First-principles data

An O atom (bonded to 1 In, 1 Ga and 1 Zn; 3.29 Å from the defect) at an O vacancy (charge +2; the missing O was bonded to 1 In, 1 Ga and 2 Zn; nearest metals Zn at 1.9 Å, Ga at 2.4 Å, Zn at 2.5 Å, In at 2.6 Å and Ga at 3.4 Å) in InGaZnO₄ in the amorphous phase was studied in HSE06 on r²SCAN geometries (remark: such values missed their lab check; a learned potential made the glass; includes a lasting rearrangement of the glass), where its ¹⁷O quadrupole coupling constant (C_Q) equals 4.06 MHz.